First-principles data

With PBE, we obtain for LiBC (space group P63/mmc) a ΔHf of -0.43 eV per atom.

With PBE, we obtain for InAl3O6 (space group R3) a ΔHf of -2.56 eV per atom.

With PBE+D3(BJ), we obtain for B2NP (space group P3m1) a ΔHf of -0.02 eV per atom.

With PBE+D3, we obtain for a free-standing 2D crystal of InGaTe2 a ΔHf of -0.28 eV per atom.

With PBEsol, we obtain for Cd2SeTe (space group P-4m2) a ΔHf of -0.46 eV per atom.

Calculations on NaAlGa (space group P4/nmm) with PBE (remark: doubtful: it includes the strain energy of another functional's geometry) yield a ΔHf of -0.09 eV per atom.

Calculations on Li2TaSbO6 (space group R3) with r²SCAN (remark: doubtful: it includes the strain energy of another functional's geometry) yield a ΔHf of -2.36 eV per atom.

Calculations on KAuF4 (space group I4/mcm) with MS2 (remark: doubtful: it includes the strain energy of another functional's geometry) yield a ΔHf of -1.77 eV per atom.

With PBE, we obtain for a free-standing 2D crystal of CaSn3O4 (remark: doubtful: it includes the strain energy of another functional's geometry) a ΔHf of -1.56 eV per atom.

With LDA, we obtain for SnH4 (space group Cmcm) a ΔHf of 0.04 eV per atom.

Calculations on SbBN2 (space group R3m) with MACE-MPA-0 (machine-learned potential) yield a ΔHf of 0.32 eV per atom.

With PET-OMat-S (machine-learned potential), we obtain for Al5GaN6 (space group P31m) a ΔHf of -1.31 eV per atom.

Experiment gives HfC (NaCl type, Fm-3m) a formation enthalpy of -219 kJ/mol. With PET-MAD-S 1.6 (machine-learned potential), we obtain for HfC (space group P-6m2) a ΔHf of -0.32 eV per atom.

With SevenNet-l3i5 (machine-learned potential), we obtain for TlBiTeSe (space group P4/mmm) a ΔHf of -0.22 eV per atom.

With MACE-MPA-0 (machine-learned potential), we obtain for RuNi2Si6 (space group P-3m1) a ΔHf of -0.36 eV per atom.

With r²SCAN, we obtain for TaNbP2 (space group Cm) a ΔHf of -1.06 eV per atom.

Calculations on In5AlP4As2 (space group Cm) with PBEsol yield a ΔHf of -0.25 eV per atom.

Calculations on NiRu (space group P4/mmm) with PBEsol yield a ΔHf of 0.17 eV per atom.

With PBE, we obtain for Mo4Ni2C (space group Fd-3m) a ΔHf of -0.11 eV per atom.

With PET-OMat-S (machine-learned potential), we obtain for PtPdNi2 (space group P4mm) a ΔHf of -0.02 eV per atom.

Calculations on Mg3ZnO4 (space group P-3m1) (P-3m1 order with 50% unlike pairs) with PBE yield a ΔHf of -2.36 eV per atom.

Calculations on GaB5N4As2 (space group P3m1) with r²SCAN (remark: doubtful: it includes the strain energy of another functional's geometry) yield a ΔHf of -0.53 eV per atom.

With LAK, we obtain for ZrNbN2 (space group P-3m1) (remark: doubtful: it includes the strain energy of another functional's geometry) a ΔHf of -1.34 eV per atom.

With r²SCAN, we obtain for NiFe (space group Pm-3m) a ΔHf of 0.04 eV per atom.